MgBe3O4 (Cm)
functional: r2SCAN
remark: doubtful: it includes the strain energy of another functional's geometry
E_form: -2.8 eV per atom

Pb1 Se1 Sn1 Te1 (P4/nmm, No. 129)
functional: PBEsol
E_form: -0.4 eV per atom

LuAlO₃ (lutetium aluminum oxide) (R3̄c, No. 167)
functional: PBE
E_form: -3.3 eV per atom

Pb₂ZrRuO₆ (lead zirconium ruthenium oxide) (I4/m, No. 87)
functional: PBEsol
E_form: -1.8 eV per atom

C1 Hf1 K4 S6 (Imm2, No. 44)
functional: SevenNet-l3i5 (machine-learned potential)
E_form: -1.0 eV per atom

B2 O7 Sr1 Ti2 (R32, No. 155)
functional: PBE
remark: doubtful: it includes the strain energy of another functional's geometry
E_form: -2.6 eV per atom

NaCu4S2O2 (P3m1)
functional: MACE-MPA-0 (machine-learned potential)
E_form: -0.5 eV per atom

Pb3 S1 Te2 (P3̄m1, No. 164)
functional: PBEsol
remark: doubtful: it includes the strain energy of another functional's geometry
E_form: -0.4 eV per atom

Mo3 S3 Se3 Te2 W1 (Pm, No. 6)
functional: PBE+D3(BJ)
E_form: -0.6 eV per atom

GaAlN2 (Pmn21)
functional: PBE+D3(BJ)
remark: doubtful: it includes the strain energy of another functional's geometry
E_form: -1.1 eV per atom

Ge2 Ni3 Pd1 Si2 (Pm, No. 6)
functional: PET-OMat-S (machine-learned potential)
E_form: -0.4 eV per atom

intermetallic Fe₂PtPd (I4/mmm, No. 139)
functional: PBEsol
E_form: -0.1 eV per atom

WTiO₄ (tungsten titanium oxide) (I4̄m2, No. 119)
functional: r2SCAN
remark: doubtful: it includes the strain energy of another functional's geometry
E_form: -2.6 eV per atom

Ge6 Pb1 Si4 Sn1 (C2, No. 5)
functional: PBE
E_form: 0.1 eV per atom

Ge1 La1 Nb1 O8 Si1 (I4̄m2, No. 119)
functional: r2SCAN
E_form: -2.7 eV per atom

Cd1 Hg6 Se2 Te5 (R3m, No. 160)
functional: MACE-MPA-0 (machine-learned potential)
E_form: -0.2 eV per atom

Al4 As3 Sb1 (Amm2, No. 38)
functional: PBE
E_form: -0.4 eV per atom

C1 N2 Ti3 (Immm, No. 71)
functional: PET-MAD-S 1.6 (machine-learned potential)
E_form: -1.7 eV per atom

Pd1 S5 Se1 Ta2 (Cm, No. 8)
functional: LDA
E_form: -1.0 eV per atom

Hg2 S2 Se1 Zn1 (P3m1, No. 156)
functional: PET-OMat-S (machine-learned potential)
E_form: -0.3 eV per atom

NbMoPd2Si2 (Pmn21)
functional: vdW-DF-C09
remark: doubtful: it includes the strain energy of another functional's geometry
E_form: -0.5 eV per atom

high-temperature BaGeO₃
functional: r2SCAN
E_form: -2.5 eV per atom

SnSi₂ (tin silicide) (P3m1, No. 156)
functional: PW91
remark: doubtful: it includes the strain energy of another functional's geometry
E_form: 0.2 eV per atom

TaNbN₂ (tantalum niobium nitride) (Pmm2, No. 25)
functional: PBE
remark: doubtful: it includes the strain energy of another functional's geometry
E_form: -1.2 eV per atom

Bi2 Se1 Te1 (R3̄m, No. 166)
functional: PET-OMat-S (machine-learned potential)
E_form: -0.1 eV per atom

La1 O6 Sb2 Sc1 (R3m, No. 160)
functional: SevenNet-0 (machine-learned potential)
E_form: -2.4 eV per atom

Ge2 Si2 Ta1 Ti1 (C2, No. 5)
functional: PBEsol
E_form: -0.5 eV per atom

Ba2 Ca1 O12 Sr1 Ti4 (I4/mmm, No. 139)
functional: r2SCAN
remark: doubtful: it includes the strain energy of another functional's geometry
E_form: -3.4 eV per atom

Bi2 Br1 Cl1 O2 (Imma, No. 74), free-standing 2D crystal, 1L
functional: PBE+D3(BJ)
E_form: -1.3 eV per atom

wolframite InNbO₄
functional: r2SCAN
E_form: -2.6 eV per atom

TaWS₄ (tantalum tungsten sulfide) (Pm, No. 6), free-standing 2D crystal, 1L
functional: rev-vdW-DF2
E_form: -1.0 eV per atom

As1 Ba4 Bi1 O12 Sb2 (I4/mmm, No. 139)
functional: MACE-MPA-0 (machine-learned potential)
E_form: -2.1 eV per atom